First-principles data

Cs2PdTeO6 in P-3m1, (11-20) surface, 9.6 Å film | PBEsol | ionization energy 6.0 eV
In2Ga4Te5Se in Cm, sheet, 2-layer slab | r2SCAN+D3(BJ) (remark: doubtful) | ionization energy 5.1 eV
NaAgC2 in P4/mmm, (110) face, 15.8 Å thick | TASK | ionization energy 5.4 eV
Li5CuO4 in C2/m, (100) face, 8.9 Å thick | TM | ionization energy 5.5 eV
MgPbSnSe3 in P3m1, (11-20) surface, 6.2 Å film | LDA | ionization energy 4.7 eV
KAlS2 in C2/c, (001) surface, 7.6 Å film | HSE06 | ionization energy 6.2 eV
CsRbTlSb in Imm2, (010) face, 12.4 Å thick | TM | ionization energy 2.0 eV
matlockite-type BaFCl in P4/nmm, (100) surface, 6.5 Å film | HSE06 | ionization energy 6.6 eV
ZnInNO in Pmc21, (010) face, 5.8 Å thick | HSE06 (remark: doubtful: the cells may differ in a second way, such as a distortion that only some of them made, so their differences needn't come from the stated change) | ionization energy 5.9 eV
GeRhTe3, sheet | r2SCAN+D3(BJ)-ATM | ionization energy 5.1 eV
Sr5Sn2, (001) film, around 8 angstroms thick, outermost tin swapped out for lead | WC | ionization energy 3.0 eV
K2Pd3Te4 in Fmmm, (001) face, 13.5 Å thick | PBEsol+SOC | ionization energy 3.5 eV